Q: What does HISS give for a neutral In vacancy in In4Sn5 [I4/mmm] (27-atom cell)?
A: The density of states within about 0.4 eV of the Fermi energy is 0.407 states/eV per atom.

Q: What does OFR2 give for TiMoFe [Imma]?
A: The density of states within about 0.4 eV of the Fermi energy is 1.114 states/eV per atom.

Q: What does DFT (r2SCAN) give for a neutral C interstitial in Ba$_{4}$AgGe [C2/c] (supercell of 24 atoms) (remark: doubtful: the average over energy may be far from the value at the Fermi level itself, and can even change the other way)?
A: The density of states within about 0.4 eV of the Fermi energy is 0.834 states/eV per atom.

Task: estimate the rMS-RPBEl result for In incorporated on the Si sublattice (next to 4 Mo, 6 Si and 2 W) in W$_{2}$TiMoSi$_{4}$ [Pmm2] (1/16 substitution).
Answer: density of states within about 0.4 eV of the Fermi energy 0.499 states/eV per atom

Task: estimate the DFT (PBEsol) result for In$_{2}$Al$_{2}$N$_{3}$P [P3m1].
Answer: density of states within about 0.4 eV of the Fermi energy 0.230 states/eV per atom

Q: What does r²SCAN+rVV10 give for Rh incorporated on the Co sublattice (11-fold site) in Co$_{3}$Zn$_{2}$Ge$_{2}$ [R$\bar{3}$m] (1/12 substitution)?
A: The density of states within about 0.4 eV of the Fermi energy is 0.614 states/eV per atom.

Task: estimate the BEEF-vdW result for a neutral Ga-on-Sb antisite (4-fold site) in Ba2Pd4GaSb3 [P-4m2] (30-atom cell).
Answer: density of states within about 0.4 eV of the Fermi energy 0.566 states/eV per atom

Q: What does vdW-DF3-opt2 give for Cu$_{5}$Al [P3m1]?
A: The density of states within about 0.4 eV of the Fermi energy is 0.309 states/eV per atom.

Task: estimate the DFT (r2SCAN) result for Ti$_{4}$Nb$_{4}$Rh [I4/mmm].
Answer: density of states within about 0.4 eV of the Fermi energy 1.286 states/eV per atom

Q: What does r²SCAN+rVV10 give for a neutral Ti vacancy defect (site 2 of 2) in Ti$_{4}$InN$_{2}$S [P$\bar{6}$m2] (supercell of 32 atoms)?
A: The density of states within about 0.4 eV of the Fermi energy is 0.458 states/eV per atom.

Task: estimate the r²SCAN+D3(BJ) result for O incorporated on the S sublattice (site 1 of 2) in Zr$_{4}$S$_{2}$Se$_{5}$Te [P3m1] (1/6 substitution) (remark: doubtful).
Answer: density of states within about 0.4 eV of the Fermi energy 0.167 states/eV per atom

Q: What does DFT (r2SCAN) give for a neutral Rh vacancy (site 2 of 5) in CrFeRh14 [P4/mmm] (32-atom cell)?
A: The density of states within about 0.4 eV of the Fermi energy is 1.159 states/eV per atom, the spin polarisation near the Fermi level is 12.36 % and the largest atomic spin magnetic moment is 3.394 μB.

Q: What does DFT (r2SCAN) give for a neutral B interstitial in Ta3Cr [P4/mmm] (32-atom cell)?
A: The density of states within about 0.4 eV of the Fermi energy is 1.010 states/eV per atom.

Q: What does DFT (PBEsol) give for a neutral Au vacancy defect (site 1 of 2) in Au$_{4}$In$_{10}$Bi [P$\bar{1}$] (supercell of 30 atoms)?
A: The density of states within about 0.4 eV of the Fermi energy is 0.395 states/eV per atom.

Q: What does DFT (r2SCAN) give for Fe incorporated on the Ni sublattice in CoNi$_{2}$Al$_{4}$ [R$\bar{3}$m] (1/8 substitution)?
A: The density of states within about 0.4 eV of the Fermi energy is 0.355 states/eV per atom.

Task: estimate the hybrid DFT (HSE06) result for neutral Si on the Ge site (next to 3 Ge, 2 Si, 2 Ti and 3 V) in Ti$_{3}$VGe$_{4}$Si$_{4}$ [C2] (supercell of 36 atoms).
Answer: density of states within about 0.4 eV of the Fermi energy 0.246 states/eV per atom